We ran r²SCAN on Ni2AuGa (P4/mmm) (-1.2% biaxial strain in the (001) plane) and found that its lattice strain perpendicular to the (001) planes is 1.563 %. When AlB₄N₅ (I4̄m2) ((001) biaxial strain, ε = -2.25%) is calculated with r²SCAN, the lattice strain perpendicular to the (001) planes is 1.065 %. When Mg2SeTe (I-42d) (-1.2% biaxial strain in the (001) plane) is calculated with r²SCAN, the lattice strain perpendicular to the (001) planes is 1.583 %. We ran r²SCAN on Co4CuAgAl2 (Cmmm) (+1.5% biaxial strain in the (001) plane) and found that its lattice strain perpendicular to the (001) planes is -1.233 %. When MgZnSe₂ (P4̄m2) ((001) biaxial strain, ε = +2.25%) is calculated with r²SCAN, the lattice strain perpendicular to the (001) planes is -2.801 %. When Hf₃Te₂ (I4/mmm) ((001) biaxial strain, ε = +0.75%) is calculated with r2SCAN+D3(BJ), the lattice strain perpendicular to the (001) planes is -0.405 %. We ran HSE06 on chalcopyrite cadmium germanium diphosphide ((001) biaxial strain, ε = -1%) and found that its lattice strain perpendicular to the (001) planes is 1.122 %. We ran r²SCAN on GaAl₆BN₈ (P4̄m2) ((001) biaxial strain, ε = +1%) and found that its lattice strain perpendicular to the (001) planes is -1.041 %. When Cu2Co2PtNi (P4/mmm) (-0.5% biaxial strain in the (001) plane) is calculated with r²SCAN, the lattice strain perpendicular to the (001) planes is 0.686 %. When TaNbWMo (I4/mmm) ((001) biaxial strain, ε = -0.5%) is calculated with r²SCAN, the lattice strain perpendicular to the (001) planes is 0.448 %. When MoPtAl₂ (P4/mmm) ((001) biaxial strain, ε = -3%) is calculated with r²SCAN, the lattice strain perpendicular to the (001) planes is 5.083 %. When WPtCd (P4/nmm) (+3% biaxial strain in the (001) plane) is calculated with r²SCAN, the lattice strain perpendicular to the (001) planes is -2.934 %.